Simulation summary

Task: estimate the LAK result for GaAl5Sb4As2 (Pm) (remark: doubtful: it includes the strain energy of another functional's geometry).
Answer: ΔHf -0.33 eV per atom